monoclinic Mg4Se3Te (Cm, No. 8) (uniaxial [010] strain of -1%) was studied in PBEsol, where its strain energy per atom equals 0.355 meV/atom and its σ (uniaxial, tension positive) equals -0.395 GPa. Within rVV10, monoclinic SbNTe (P2_1/c, No. 14) (+3% (001) biaxial strain, out-of-plane dimension fixed) is found to have a strain energy per atom of 2.424 meV/atom and a mean biaxial stress (tension positive) of 0.368 GPa.